Computed values

Ca3Al2Ge4 (space group C2/m), (110) surface, 15.4 Å film by MS-B86bl (remark: doubtful: it includes the strain energy of another functional's geometry) => surface energy 0.75 J/m2
Zn2BiSbO6 (space group R-3, #148), neutral vacant Zn site, vs. pure elements, 40 atoms/cell by optB88-vdW (remark: doubtful: it includes the strain energy of another functional's geometry) => formation energy 4.41 eV